Computed values

| Crystal | Symmetry | Case | Method | E_vac − EF [eV] |
|---|---|---|---|---|
| rhombohedral MgHf₂C (magnesium hafnium carbide) | R3m, #160 | (112̄0) surface, 4.9 Å slab | DFT-PBEsol | 3.42 |